DFT results

trigonal YAlInN3 (P3m1) by PBE0@PBE → computed band gap 3.48 eV
triclinic In4P3Cl3 (P-1), (001) in-plane biaxial strain of -2% by optB88-vdW → computed band gap 0.00 eV
monoclinic Y2ScInN4 (Cm) by PBE0+D3(BJ)-ATM → computed band gap 2.70 eV
tetragonal PbTiO3 (P4mm) by GW (G0W0 from PBE) → computed band gap 3.30 eV
rhombohedral LiPF6 (lithium hexafluorophosphate) (R-3) by HSE06@PBE → computed band gap 10.09 eV
ZrWTe4 (P2/m) by WC → computed band gap 0.00 eV
cubic perovskite YAlO3 (Pm-3m), at 15 GPa by GW (G0W0 from PBE) → computed band gap 4.70 eV
orthorhombic Ni6AlBi (Pmm2) by DFT-PBEsol → computed band gap 0.00 eV